{"formula": "V3Sn(100)/monoclinic HfZrO4(001) [ferroelectric hafnia (100)] stack", "xc": "r2SCAN+rVV10", "remark": "this method failed a lab check: work of separation", "work of separation (WoS) [J/m^2]": 2.50}
{"formula": "Pt(110)/MnSb(10-10) stack, lattice match 2", "xc": "r2SCAN+rVV10", "work of separation (WoS) [J/m^2]": 3.23, "smallest cross-interface atomic separation [Å]": 2.55, "work function difference (film minus the substrate) [eV]": 0.964}
{"formula": "As2Te3(100)/BaSnO3(100) stack", "xc": "r2SCAN+rVV10", "work of separation (WoS) [J/m^2]": 0.324, "smallest cross-interface atomic separation [Å]": 2.97, "dipole potential step across the interface [eV]": -0.716}
{"formula": "hexagonal La(0001)/NiTiO3(0001) stack", "xc": "r2SCAN+rVV10", "remark": "this method failed a lab check: work of separation", "work of separation (WoS) [J/m^2]": 2.66}
{"formula": "InAs(110)/NaI(100) stack", "xc": "r2SCAN+rVV10", "work of separation (WoS) [J/m^2]": 0.194, "smallest cross-interface atomic separation [Å]": 3.14, "dipole potential step across the interface [eV]": 0.652}
{"formula": "cubic HfO2(111)/PbS(100) stack", "xc": "r2SCAN+rVV10", "work of separation (WoS) [J/m^2]": 0.524, "smallest cross-interface atomic separation [Å]": 2.60, "dipole potential step across the interface [eV]": 0.777}
{"formula": "Al(100)/Ca4P2O(001) stack, lattice match 2", "xc": "r2SCAN+rVV10", "remark": "this method failed a lab check: work of separation", "work of separation (WoS) [J/m^2]": 0.987}
{"formula": "Ba2ZnAs2(010)/monoclinic HfO2(11-1) stack", "xc": "r2SCAN+rVV10", "work of separation (WoS) [J/m^2]": 0.648, "smallest cross-interface atomic separation [Å]": 2.50, "dipole potential step across the interface [eV]": -1.23}
{"formula": "Pm-3m CsCl(110) on Pm-3m BaSnO3(110)", "xc": "r2SCAN+rVV10", "work of separation (WoS) [J/m^2]": 0.842, "smallest cross-interface atomic separation [Å]": 2.90, "dipole potential step across the interface [eV]": -1.73}
{"formula": "CaF2(111) with a La(111) overlayer", "xc": "r2SCAN+rVV10", "remark": "this method failed a lab check: a work of adhesion's change between two substrates", "interfacial cleavage energy [J/m^2]": 0.670, "interfacial work of adhesion (bounded above by 2γ of the metal) [J/m^2]": 0.672, "Young's contact angle [deg]": 102}
{"formula": "P4/mbm V3B2(100) on Im-3m W(110), fit 3", "xc": "r2SCAN+rVV10", "work of separation (WoS) [J/m^2]": 6.01, "smallest cross-interface atomic separation [Å]": 2.25, "work function difference (film minus the substrate) [eV]": -0.692}
{"formula": "BaAg5(11-21)/TiSi(110) stack", "xc": "r2SCAN+rVV10", "work of separation (WoS) [J/m^2]": 1.76, "smallest cross-interface atomic separation [Å]": 2.50, "work function difference (film minus the substrate) [eV]": -0.816}